First-principles data

zinc-blende SiGe (space group F-43m), +1.2% biaxial strain in the (110) plane by LDA => volume 21 Å3/atom
Al4PBi2Sb (space group Pmm2, no. 25) by PBE => calculated E_g 0.3 eV
2H-MoTe2 (space group P63/mmc), +4.5% biaxial strain in the (0001) plane, other dimensions held by LDA => wavenumber of the lowest-lying optical phonon at the Brillouin zone centre (negative if imaginary) 20.37 cm⁻¹
palmierite-type Sr3P2O8 by PBE => directionally averaged hole effective mass (harmonic mean) 1.943 m_e
ScPdSn (space group F-43m, no. 216) by WC => mean density of states in a window of roughly ±0.2 eV centred on E_F 0.950 states/eV per atom, mean magnitude of the group velocity on the Fermi surface 3.322 10⁵ m/s
Ga4PAs2Sb (space group Cm, no. 8), lattice fixed to that of In4PAs2Sb by PBEsol (remark: without LO-TO splitting) => top zone-centre optical mode 261 cm⁻¹
Pd2Na (space group P63/mmc) by PET-MAD-S 1.6 (machine-learned potential) => volume 18 Å3/atom
GeBiSbTe4 (space group R3m) by rev-vdW-DF2 => cell parameter a 4.314 Å, cell length c 41.57 Å, density 6.795 g cm⁻³, mean NN distance 3.010 Å, shortest Sb nearest-neighbour distance 3.033 Å, largest Sb–ligand distance in the first coordination shell 3.163 Å